DFT results

Formula; Symmetry; Case; Functional; Result
Pd-Au-In compound PdAu2In; I-4m2; (100) slab, 8.2 Å film; DFT-HSE06; calculated E_gap 0.00 eV
strontium vanadium oxide SrVO3; P2_1/m; -; DFT (LDA); total magnetic moment per atom 0.20 μB/atom